an O vacancy near the interface of nitrided SiO2 on the polar faces of 4H-SiC, 5.4 Å into the amorphous SiO2 from interface 2, the C face, (000-1), of 4H-SiC against nitrided SiO2, at a site bonded to 2 Si by HSE06 (remark: one site in one model; the carrier is trapped on other atoms nearby; its rebonding leaves an atom further out short of a bond; this method missed its lab check) => transition level above valence band of 4H-SiC (+1/0) 1.54 eV, transition level below conduction band of 4H-SiC (+1/0) 1.60 eV, transition level above valence band of amorphous SiO2 (+1/0) 3.86 eV, transition level below conduction band of amorphous SiO2 (+1/0) 3.62 eV